Calculated properties

## the reaction Mo(PF3)6(g) + 2 SiH2I2(g) → MoSi2(s) + 6 PF3(g) + 4 HI(g)
RPBE//rev-vdW-DF2 results
remark: this method missed its lab check, putting depositions too far uphill
reaction free energy with each gas at 1 bar (200 °C): -2.74 eV
reaction free energy with each gas at 1 bar (300 °C): -3.79 eV
reaction free energy with each gas at 1 bar (400 °C): -4.83 eV

## AlI3 on the Al/Ir-terminated (110) surface of IrAl at an initial F coverage of 9.8 atoms nm⁻², 1.02 nm² cell
rev-vdW-DF2 results
remark: the surface itself rearranges; the layer rearranges into a higher form than its reference, and a lower one may exist; an adsorbate has partly split; it may split as it lands; a ligand has nearly left the adsorbed molecule; the layer has a lower arrangement that the search missed; the search may have missed a lower arrangement of the layer; may include a further rebuilding of the surface
shortest bond from adsorbate Al to surface Ir: 2.70 Å
shortest bond from adsorbate Al to surface Al: 2.81 Å
shortest bond from adsorbate I to surface Ir: 2.80 Å
shortest bond from adsorbate I to surface Al: 2.95 Å
longest Al-I bond length within the adsorbate: 3.07 Å

## vitreous InGaZnO4, reaction Zn-O + H2S → Zn-SH + H-O of one molecule with one Zn-O bond, at one 1.97 Å bond picked for a low transition state and for a low product, with the attacked Zn bonded to 4 O, and the leaving O to 2 Zn and 2 In at angles of 84°, 113° and 166° to the bond
rev-vdW-DF2 on r2SCAN+rVV10 geometries results
remark: barely checked against measurements; a learned potential made the glass; other bonds change too; probably about 0.2 eV too low, to judge by coupled cluster on molecules; the search is unsure in glasses with a metal; includes the molecule's move from another atom, where it may react more easily; the attacked bond doesn't fully break
activation barrier (from the molecule's lowest state beside the bond): 0.17 eV

## gaseous Zr(NCO)(NMe2)3, name: tris(dimethylamido)(isocyanato)zirconium
r2SCAN-D4//ωB97X-D3(BJ) results
remark: not checked against measurements
vertical ionization energy: 7.51 eV
adiabatic ionization energy: 6.99 eV
adiabatic electron affinity: 0.05 eV
anion vertical detachment energy: 0.78 eV